First-principles data

crystal & case & functional & remark & n$_{s}$(defect) − n$_{s}$(no defect) within the same atom's sphere \\
\hline
amorphous InGaZnO$_{4}$ quenched at 270 K/ps & Zn atom (with a share of the trapped electrons; neighbours O at 1.92, 2.10 and 2.19 Å; nearest metal In at 2.68 Å; 1.73 Å from the defect) at an O vacancy (charge 0; the missing O was bonded to 1 In and 3 Zn; nearest metals In at 1.4 Å, Zn at 1.7 Å, Zn at 2.1 Å, Zn at 2.4 Å and Ga at 3.7 Å) & r2SCAN & a learned potential made the glass & 0.05 \\